Simulation summary

α-quartz silicon dioxide (P3_221, trigonal), F–As complex (FO–AsSi), C1 geometry, q = 0
functional: PBEsol at r2SCAN's lattice
F–Si bond length at the defect: 1.581 Å

4H-carborundum, vacancy–F complex (VSi–FC), 4H host, C1-symmetric defect of net charge -3
functional: r2SCAN
F–Si bond length at the defect: 1.620 Å
total spin magnetic moment: 0 μB

bare (010) surface of NiSi (space group Pnma, b < a and b < c), F atom (bonded to Si of the surface) of reacted WF6 (split into F5W (on Si) and F (on Si)), coverage = 0.89/nm2
functional: r2SCAN+rVV10
remark: the thin slab distorts; the surface is metastable, as it has a lower form; other products may be lower
adsorbate–substrate bond distance d(F–Si): 1.60 Å
height along the surface normal, measured from the adsorbate-free slab's topmost heavy atom: 1.5 Å

diamond cubic elemental silicon, F–C complex (F_i–C_i), Cs-symmetric defect, net charge 0
functional: PBEsol at r2SCAN's lattice
defect bond length d_F-Si from a single-k-point calculation in the 64-site supercell: 1.676 Å
mean bond length d_C–Si from the defect C to its 2 nearest Si atoms (64-atom host supercell, 1×1×1 k-mesh): 1.813 Å